Calculated properties

Task: estimate the r2SCAN result for helium at an interstitial site in KNbN₂ (P3₁21, no. 152).
Answer: binding energy Eb of one inserted He atom -0.37 eV, volume change on inserting one He atom 2.8 Å³ and Δμ_tot of the cell upon incorporation of a single He atom 0.00 μ_B

Q: What does r2SCAN give for helium at an interstitial site in vanadyl molybdate (Pnma, no. 62)?
A: The binding energy Eb of one inserted He atom is -0.34 eV, the volume change on inserting one He atom is 5.7 Å³ and the Δμ_tot of the cell upon incorporation of a single He atom is 0.00 μ_B.